At the ωB97M-V/SMD//B3LYP-D4 level, the intermediate formed during Ga–O scission of the Ga$_{2}$O$_{3}$ model cluster Ga(OH)$_{2}$(H$_{2}$O)-OGa(OH)$_{2}$(H$_{2}$O) by aqueous H$_{2}$SO$_{4}$ (3 further explicit waters, etchant at 1 mol/L, its parts already together, a path on which the metal first binds the new group; at this point: with the bond whole and a new group other than water on the metal) shows a WBI of the Ga–O bond to the leaving group of 0.49, a charge of the central Ga in Knizia's intrinsic atomic orbital scheme of 1.35 e and a partial charge on the leaving oxygen from intrinsic atomic orbital analysis of -0.81 e. At the ωB97M-V/SMD//B3LYP-D4 level, the first transition state in the aqueous cleavage of the Ga-O bond of Ga(OH)2(H2O)-OGa(OH)2(H2O) (a cluster model of Ga2O3) by acetic acid (3 further explicit waters, etchant at 1 mol/L, a path on which the metal first binds the new group; at this point: Ga-O forms and H transfer) shows a WBI of the Ga–O bond to the leaving group of 0.49, a charge of the central Ga in Knizia's intrinsic atomic orbital scheme of 1.37 e, a partial charge on the leaving oxygen from intrinsic atomic orbital analysis of -0.81 e and a WBI(Ga–O, forming) of 0.11. According to ωB97M-V/SMD//B3LYP-D4, the second intermediate in the aqueous cleavage of the Ga-O bond of Ga(OH)2(H2O)-OSi(OH)3 (a cluster model of a silicate of Ga) by HCl (3 further explicit waters, etchant at 1 mol/L, its parts already together, a path on which the metal first binds the new group; at this point: with the bond whole and a new group other than water on the metal) has a WBI of the Ga–O bond to the leaving group of 0.43, a charge of the central Ga in Knizia's intrinsic atomic orbital scheme of 1.24 e, a partial charge on the leaving oxygen from intrinsic atomic orbital analysis of -0.86 e and a Ga-Cl Wiberg bond order (new bond) of 0.86. According to ωB97M-V/SMD//B3LYP-D4, the second transition state in the aqueous cleavage of the Ga-O bond of Ga(OH)2(H2O)-OZn(OH)(H2O)2 (a cluster model of an oxide of In, Ga, Zn or Sn, such as IGZO or ITO) by HF (3 further explicit waters, etchant at 1 mol/L, a path on which the metal first binds the new group; at this point: Ga-O breaks) has a WBI of the Ga–O bond to the leaving group of 0.13, a charge of the central Ga in Knizia's intrinsic atomic orbital scheme of 1.36 e and a partial charge on the leaving oxygen from intrinsic atomic orbital analysis of -1.02 e. According to ωB97M-V/SMD//B3LYP-D4, the first transition state in the aqueous cleavage of the Ga-O bond of Ga(OH)2(H2O)-OGa(OH)2(H2O) (a cluster model of Ga2O3) by NH2OH (by its O) (3 further explicit waters, etchant at 1 mol/L, a path on which the metal first binds the new group; at this point: Ga-O forms and H transfer) has a WBI of the Ga–O bond to the leaving group of 0.65, a charge of the central Ga in Knizia's intrinsic atomic orbital scheme of 1.29 e, a partial charge on the leaving oxygen from intrinsic atomic orbital analysis of -1.01 e and a WBI(Ga–O, forming) of 0.22. According to ωB97M-V/SMD//B3LYP-D4, the intermediate in the aqueous cleavage of the Ga-O bond of Ga(OH)2(H2O)-OSn(OH)3 (a cluster model of an oxide of In, Ga, Zn or Sn, such as IGZO or ITO) by HCl (3 further explicit waters, etchant at 1 mol/L, its parts already together, a path on which the metal first binds the new group; at this point: with the bond whole and a new group other than water on the metal) has a WBI of the Ga–O bond to the leaving group of 0.49, a charge of the central Ga in Knizia's intrinsic atomic orbital scheme of 1.23 e, a partial charge on the leaving oxygen from intrinsic atomic orbital analysis of -0.84 e and a Ga-Cl Wiberg bond order (new bond) of 0.88. According to ωB97M-V/SMD//B3LYP-D4, the second transition state in the aqueous cleavage of the Ga-O bond of Ga(OH)2(H2O)-OSi(OH)3 (a cluster model of a silicate of Ga) by HCl (3 further explicit waters, etchant at 1 mol/L, its parts already together, a path on which the metal first binds the new group; at this point: H transfer) has a WBI of the Ga–O bond to the leaving group of 0.48, a charge of the central Ga in Knizia's intrinsic atomic orbital scheme of 1.23 e and a partial charge on the leaving oxygen from intrinsic atomic orbital analysis of -0.91 e. At the ωB97M-V/SMD//B3LYP-D4 level, the first intermediate in the aqueous cleavage of the Ga-O bond of Ga(OH)2(H2O)-OGa(OH)2(H2O) (a cluster model of Ga2O3) by NH2OH (by its O) (3 further explicit waters, etchant at 1 mol/L, a path on which the metal first binds the new group; at this point: with the bond whole and a new group other than water on the metal) shows a WBI of the Ga–O bond to the leaving group of 0.66, a charge of the central Ga in Knizia's intrinsic atomic orbital scheme of 1.33 e and a partial charge on the leaving oxygen from intrinsic atomic orbital analysis of -0.99 e. At the ωB97M-V/SMD//B3LYP-D4 level, the intermediate in the aqueous cleavage of the Ga-O bond of Ga(OH)2(H2O)-OZn(OH)(H2O)2 (a cluster model of an oxide of In, Ga, Zn or Sn, such as IGZO or ITO) by HCl (3 further explicit waters, etchant at 1 mol/L, its parts already together, a path on which the metal first binds the new group; at this point: with the bond whole and a new group other than water on the metal) shows a WBI of the Ga–O bond to the leaving group of 0.58, a charge of the central Ga in Knizia's intrinsic atomic orbital scheme of 1.21 e, a partial charge on the leaving oxygen from intrinsic atomic orbital analysis of -0.97 e and a Ga-Cl Wiberg bond order (new bond) of 0.83.